DFT results

cubic BAs (F-43m), molybdenum interstitial, charge-neutral / r²SCAN / nearest-neighbor Mo–B distance 2.14 angstrom / spring constant for stretching between molybdenum and the closest boron atom 6.1 eV/Å² / Mo–B distance (2nd to 4th nearest B atoms) 2.16 angstrom / Mo–B stretching force constant for the 2nd to 4th nearest B atoms 6.1 eV/Å² / Mo-As bond length (6 nearest As atoms) 2.56 angstrom / radial force constant kr between Mo and each of its 6 nearest As neighbours 8.8 eV/Å²